First-principles data

r²SCAN+rVV10 predicts that Al_6 on clean TaC(100) (most stable 3D or vertical isomer) has a shortest Al-Al bond length in the cluster of 2.59 angstrom, a nearest-neighbor distance to a surface C atom of 2.01 angstrom, a Q_Bader of the cluster of 3.12 e, a Σm_Hirshfeld over the cluster atoms (spin only) of 0.0 μB and an adhesion energy relative to the free cluster frozen in its supported geometry (positive = bound) of 11.75 eV.